Computed values

Co1 Ga2 O7 Sr2 (P-42_1m, no. 113), element: Ga | DFT (r2SCAN) | electric field gradient V_zz at the Ga site: -9.82 10²¹ V/m² | asymmetry parameter of the electric field gradient at the gallium site: 0.39 | C_Q(⁶⁹Ga): 40.58 MHz | ⁶⁹Ga NQR frequency: 20.81 MHz